compound, system, theory, remark, effective CN of Ca, mean Ca bond length [Å], effective CN of Hf, mean Hf bond length [Å], effective CN of W, mean W bond length [Å]
tetragonal (P42/nmc) HfO2 with Ca on 6.25% of the cation sites and W on 6.25% of the cation sites, "stress-free, one quasi-random Hf28Ca2W2O64 cell", r²SCAN+rVV10, "the tetragonal cell is distorted, and is tetragonal only on average", 7.4, 2.350, 6.4, 2.126, 5.1, 1.875